Simulation summary

According to harmonic transition-state theory on rev-vdW-DF2, SiHCl* dissociation to SiCl* + H* on the CoSi2(110) surface exposing both Co and Si (remark: this method missed its lab check on barriers) has a log10 of the forward rate coefficient in s⁻¹ at 200 °C of 13.0, a log10 of the forward rate coefficient in s⁻¹ at 300 °C of 13.0, a log10 of the forward rate coefficient in s⁻¹ at 400 °C of 13.0 and a base-10 logarithm of the per-site reverse rate constant in s⁻¹ at 300 °C and unit coverages of 9.0.